Computed values

Formula; Symmetry; Functional; Result; measured
rhombohedral SrNiF6; R-3; HSE06; "calculated least direct gap 4.11 eV; density 4.36 g/cm³; energy above competing phases -39 meV/atom"; -
monoclinic K3MnO3; P21/c; HSE06; calculated least direct gap 3.14 eV; -
hexagonal AcAs; P63/mmc; HSE06; calculated least direct gap 0.58 eV; -
cubic Fr2LiInCl6; Fm-3m; HSEsol; "calculated least direct gap 4.32 eV; density 4.75 g/cm³; energy above competing phases 13 meV/atom"; -
Zn2SiO4; I-42d; PBEsol; calculated least direct gap 2.84 eV; Zn2SiO4 (willemite, R-3): band gap 5.4 eV
Be4SiO3N2; Cmc21; HSE06; calculated least direct gap 7.72 eV; -
rhombohedral Ba13Se9S3; R3; r2SCANh; "calculated least direct gap 0.24 eV; density 4.63 g/cm³; energy above competing phases 21 meV/atom"; -
monoclinic Sb2SiSe5; C2/m; HSE06+D3; "calculated least direct gap 0.92 eV; density 5.37 g/cm³"; -
AgGaS2; I4/mcm; HSE06; calculated least direct gap 1.32 eV; AgGaS2 (chalcopyrite, I-42d): band gap 2.7 eV (298 K)
orthorhombic BiGaO3; Pmc21; HSE06; calculated least direct gap 3.49 eV; -
cubic Sr3SnSe4; Pm-3m; HSE06; "calculated least direct gap 0.83 eV; calculated band gap with spin-orbit coupling 0.51 eV"; -
LaBiSnS5; P2/m; r2SCAN+rVV10; calculated least direct gap 0.48 eV; -